Q: What does r2SCAN give for W segregated to the (21-31) twin boundary of hcp Ru (Ru substitutional site, 2.9 Å off the boundary plane, 1 solute/0.93 nm²) (remark: this method missed its lab check)?
A: The segregation energy from substitutional solution in bulk ruthenium (negative when the solute is bound) is -0.09 eV.

Task: estimate the r2SCAN result for Ag at the coincidence interface between Ru(0001) and β-Si3N4(0001) (minimum-energy interstitial site, 1 solute atom/1.58 nm², supercell matching 25:3 surface cells, rotation θ = 30°, ε(Si3N4) = 2.6%, 2.6%) (remark: not checked against measurements; an idealized interface, with no sites tried inside the Si3N4).
Answer: segregation energy from substitutional solution in bulk ruthenium (negative when the solute is bound) -0.80 eV